formula & symmetry & system & theory & remark & result \\
\hline
TiSe & P-6m2 & - & PET-OMat-S (machine-learned potential) & - & bulk elastic modulus 108 GPa \\
tetragonal ZrAu$_5$Ag$_2$ & No. 139 & - & MACE-MPA-0 (machine-learned potential) & - & E$_{form}$ -0.21 eV per atom \\
HfVW2N2 & Amm2 & - & DFT (PBEsol) & - & E$_{form}$ -0.65 eV per atom \\
trigonal Pt$_2$Ti$_3$Si$_4$ & No. 156 & - & HSE06 hybrid DFT & - & cell volume per atom 16.3 Å³/atom \\
orthorhombic Al$_4$N$_3$P & No. 38 & - & AM05 & - & computed band gap E$_g$ 0.00 eV \\
hexagonal silver ferrite & No. 194 & parallel (FM) spin order & r2SCAN-L & - & largest local magnetic moment (spin contribution) 0.986 Bohr magnetons \\
monoclinic W$_4$SeTe$_7$ & No. 6 & under uniaxial strain of +2.4% in the [100] direction & GW (G0W0 from PBEsol) & - & computed band gap E$_g$ 0.98 eV \\
Mg2GeS4 & Fd-3m & - & HSEsol & - & computed band gap E$_g$ 1.29 eV \\
CoPtNi3Al5 & I4mm & -3% biaxial strain in the (001) plane & r2SCAN meta-GGA & - & out-of-plane strain normal to (001) 4.877 % \\
tetragonal BaIrSn & No. 129 & - & SOGGA & - & E$_{form}$ -0.45 eV per atom \\
triclinic C$_{10}$H$_4$O$_2$S$_4$ & No. 2 & - & r2SCAN+rVV10 & - & E$_{form}$ -0.12 eV per atom \\
NiGa2 & P4/mmm & - & DFT (PBEsol) & - & minimum optical phonon frequency ω$_{min}$ at the Γ point (imaginary modes negative) 110.6 cm^-1 \\
hexagonal Cu$_2$Ge$_3$ & No. 194 & cell parameters taken from Au$_2$Ge$_3$ & HSEsol & - & DOS within ~0.2 eV of E$_F$ 0.398 states/eV per atom \\
rhombohedral Hg$_3$ZnSe$_2$Te$_2$ & No. 160 & - & DFT (PBEsol) & - & cell volume per atom 30.1 Å³/atom \\
tetragonal HgSnSe & No. 129 & - & DFT (PBEsol) & - & calculated density 8.478 g/cm³; mean nearest-neighbour (NN) spacing 2.888 Å; unit cell dimension a 4.189 Å; c-axis lattice parameter 8.891 Å; ⟨d⟩ from the Sn site to its 6 NNs 2.955 Å \\
triclinic C$_2$F$_6$Hg$_2$O$_6$S$_2$ & No. 2 & - & DFT-LDA & doubtful & direction-averaged hole mass m$_h$ (harmonic mean) 4.171 m0 \\
tetragonal magnesium acetylide & No. 136 & +1.6% (001) biaxial strain & MGGAC & - & strong optical absorption onset E$_{onset}$ at 10 μm⁻¹ 5.277 eV; reflectance R at λ = 589 nm 11.87 %; refractive index at 589 nm 2.051; extinction coefficient κ (λ = 589 nm) 0.000; refractive index at 193 nm 2.675; extinction coefficient κ (λ = 193 nm) 0.838 \\
Co3Ni2AgIn2 & R3m & - & HSE06 hybrid DFT & - & cell volume per atom 15.0 Å³/atom \\
tetragonal VIr$_3$Ga$_2$ & No. 123 & at p = 5 GPa & r2SCAN-L & - & DOS within ~0.2 eV of E$_F$ 0.486 states/eV per atom \\
monoclinic C$_5$RuSe$_5$ & No. 15 & at p = 8 GPa & BEEF-vdW & doubtful & direction-averaged hole mass m$_h$ (harmonic mean) 0.893 m0 \\
orthorhombic IrNi$_4$ & No. 71 & - & SevenNet-l3i5 (machine-learned potential) & - & cell volume per atom 11.6 Å³/atom \\
rhombohedral KYCl$_2$Br$_2$ & No. 160 & - & PET-OMat-S (machine-learned potential) & - & second-order elastic constant C$_{11}$ 23.69 GPa; second-order elastic constant C$_{12}$ 34.86 GPa; second-order elastic constant C$_{13}$ 14.42 GPa; second-order elastic constant C$_{33}$ 26.44 GPa; second-order elastic constant C$_{44}$ 11.60 GPa \\
monoclinic Ir$_5$Fe & No. 6 & at p = 4 GPa & DFT (PBEsol) & - & DOS within ~0.2 eV of E$_F$ 1.035 states/eV per atom; spin polarization near the Fermi level 16.55 %; largest local magnetic moment (spin contribution) 2.427 Bohr magnetons \\
orthorhombic TiV$_5$ & No. 65 & - & DFT (PBEsol) & - & θ$_D$ from elastic constants 329.9 K \\
WTa2S4Se2 & P-6m2 & -4.5% biaxial strain in the (0001) plane, other dimensions held & HSE06+D3(BJ) & - & DOS within ~0.2 eV of E$_F$ 0.348 states/eV per atom \\
tetragonal Ti$_2$Fe$_2$Co$_2$AlGa & No. 115 & - & DFT-LDA & doubtful: it includes the strain energy of another functional's geometry & E$_{form}$ -0.62 eV per atom \\
orthorhombic LaRhSi$_2$ & No. 63 & under uniaxial strain of +1% in the [010] direction & r2SCAN meta-GGA & - & cell volume per atom 19.4 Å³/atom \\
CsAlAsH & P3m1 & +1.6% biaxial strain in the (0001) plane & evGW@r2SCAN & - & computed lowest direct bandgap 3.362 eV \\
hexagonal xenon & No. 194 & at p = 1.5 GPa & r2SCAN+D3(BJ)-ATM+SOC & - & cell volume per atom 49.0 Å³/atom \\
hexagonal SrRh$_6$Sn$_3$As & No. 187 & - & r2SCAN meta-GGA & - & unit cell dimension a 7.506 Å; c-axis lattice parameter 4.011 Å; calculated density 9.638 g/cm³; mean nearest-neighbour (NN) spacing 2.618 Å; min. As–1NN distance 2.483 Å; longest As bond length in the first coordination shell 2.570 Å \\
rhombohedral W$_2$Ru$_5$ & No. 166 & - & DFT (PBEsol) & - & second-order elastic constant C$_{33}$ 617.2 GPa; second-order elastic constant C$_{44}$ 136.4 GPa; polycrystalline Poisson's ratio ν (Hill average) 0.292; longitudinal sound velocity v$_l$ (polycrystalline) 6.040 km/s; polycrystalline shear wave velocity 3.272 km/s; θ$_D$ from elastic constants 449.9 K \\
Cs2KSbF6 & Fm-3m & - & TASK & - & strong optical absorption onset E$_{onset}$ at 10 μm⁻¹ 5.789 eV; reflectance R at λ = 589 nm 3.992 %; refractive index at 589 nm 1.499; extinction coefficient κ (λ = 589 nm) 0.000; refractive index at 193 nm 0.327; extinction coefficient κ (λ = 193 nm) 1.115 \\